When the point defect O(Cl) (6-fold site) in Tl5Cl3Br2 (space group #12) (11.1% O) is calculated with LDA (remark: doubtful: the moment doesn't fit the electron count, so bands are partly filled on this k-mesh), the total magnetic moment per cell is 0.608 μB and the highest spin magnetic moment among all atomic sites is 0.285 μB.
When the (10-10) surface of LaRhGa (space group P-62m) (18.4 Å film) is calculated with HSE06, the theoretical energy band gap is 0.00 eV.
When SnGe2SiSe7S (space group #1) is calculated with r2SCAN, the bulk elastic modulus is 19 GPa.
When the (100) surface of TlGaSe2 (space group I4/mcm) (4.0 Å film) is calculated with GW (G₀W₀@PBE), the theoretical energy band gap is 2.30 eV. Measurements on bulk TlGaSe2 (monoclinic, C2/c) find a band gap of 1.95 eV (indirect).
When the neutral point defect v(V) in AgVF6 (space group #148) (32-atom cell, from the pure elements) is calculated with r2SCAN+D3(BJ)-ATM, the E_f is 16.01 eV.
We ran HSE06 on the BeZn2S3(010) surface (space group #44) (16.5 Å film) and found that its theoretical Eg (direct) is 4.030 eV.
We ran PBEsol on the neutral point defect V(Si) (site 5 of 6) in GeSi5 (space group #146) (48-atom cell) and found that its mean radial displacement of the defect's first coordination shell (positive outward) is -0.452 angstrom and its maximum displacement of a host atom from its unrelaxed position is 0.527 angstrom.
When the Mg6In2N(111) surface (space group #225) (5.1 Å film) is calculated with HSEsol, the theoretical energy band gap is 0.00 eV.
We ran HSE12 on the neutral point defect V(Ge) in ZrCuGaGe (space group #129) (32-atom cell) and found that its N(E) within ~0.4 eV of EF is 0.406 states/eV per atom.
When the point defect Bi(Te) (next to 3 Ti) in a sheet of ZrTi3Te8 (1 in 24) is calculated with mBEEF (remark: doubtful), the E_vac − EF is 5.36 eV.
When the point defect Hg(Cu) (site 2 of 2) in Cu2GaAlS2Se2 (space group #5) (1 in 10) is calculated with HSE06, the theoretical largest Eg near the Fermi energy is 1.676 eV and the theoretical energy gap between occupied and unoccupied states is 0.000 eV.
We ran PBEsol on the point defect P(S) (3-fold site) in a sheet of Pd3V2S8 (3.12% P) (remark: doubtful) and found that its IP is 5.81 eV.
When CuAsF5 (space group #15) is calculated with HSE06+D3(BJ) (remark: not the ground state; doubtful), the theoretical largest Eg near the Fermi energy is 4.290 eV.
We ran MS0 on the point defect Mg(Zn) (next to 7 Cu, 1 Pt and 6 Zn) in PtCu2Zn3 (space group #164) (1 in 18) (remark: doubtful: it includes the strain energy of another functional's geometry) and found that its substitutional energy is -0.18 eV.
We ran BEEF-vdW on Sc5Pd4Al (space group #123) (remark: doubtful: it includes the strain energy of another functional's geometry) and found that its formation energy is -0.78 eV per atom.
When the AgCu(11-20) surface (space group #166) (4.1 Å film) is calculated with vdW-DF-cx, the γ_surf is 1.64 J/m2.
We ran HSE06 on the (110) surface of IrCoGa2 (space group P4/mmm) (6.3 Å film) (remark: doubtful: it includes the strain energy of another functional's geometry) and found that its γ_surf is 1.42 J/m2.
We ran optB86b-vdW on Pd5Ag (space group #12) and found that its N(E) within ~0.4 eV of EF is 1.504 states/eV per atom.
We ran HISS+SOC on Cu3AlIn2Se6 (space group C2) (remark: doubtful: it includes the strain energy of another functional's geometry) and found that its CuAlSe2–CuInSe2 mixing energy (P-4m2 endmembers as reference) is -7.874 meV atom⁻¹.
When MnCo3PtNi3 (space group Pmm2) is calculated with PBEsol, the unit-cell edge length a is 3.522 angstrom, the cell parameter along the b axis is 3.570 angstrom and the lattice parameter c is 7.153 angstrom.
We ran r2SCAN on the Pd5Zn(10-10) surface (space group #189) (16.3 Å film) and found that its N(E) within ~0.2 eV of EF is 1.463 states/eV per atom.
When Au2Al (space group #62) is calculated with HSE06, the N(E) within ~0.4 eV of EF is 0.192 states/eV per atom.
We ran r2SCAN on the (100) surface of BaYb2NiO5 (space group Immm) (5.5 Å film) (remark: doubtful: the cell isn't fully relaxed) and found that its IP is 3.88 eV.
When Y3PSb2 (space group Fmmm) is calculated with AM05, the N(E) within ~0.4 eV of EF is 0.140 states/eV per atom.
When the point defect Pb(Bi) in YbAgBi (space group #186) (1 in 12) is calculated with HSE06 (remark: doubtful: it includes the strain energy of another functional's geometry), the substitutional energy is 0.61 eV.
When TiMoC (space group I41md) is calculated with r2SCAN, the N(E) within ~0.2 eV of EF is 0.653 states/eV per atom.
When the neutral point defect V(Au) (site 2 of 4) in Mg2MnAu9 (space group #123) (24-atom cell, from the pure elements) is calculated with r2SCAN, the E_f is 0.61 eV.
We ran TM on CaCu2GaGe (space group #44) and found that its N(E) within ~0.2 eV of EF is 0.391 states/eV per atom.
When Ag substituting for Mg in half-Heusler MgCuSb (space group F-43m) (25% Ag) is calculated with r2SCAN, the unit-cell edge length a is 6.180 angstrom, the doped-site bond distance d_avg, averaged over the 4 nearest neighbours is 2.676 angstrom and the relative change in volume per atom is -0.296 %.
When the (010) surface of RbK2I3 (space group Immm) (10.7 Å film) is calculated with r2SCAN, the theoretical energy band gap is 4.63 eV.
When the SrCo2Sb2(101) surface (space group #139) (4.0 Å film) is calculated with MACE-MPA-0 (machine-learned potential), the γ_surf is 0.72 J/m2.
When the neutral point defect O(i) in LiScPb2O6 (space group #146) (40-atom cell, from the pure elements) is calculated with PBEsol, the E_f is 1.16 eV.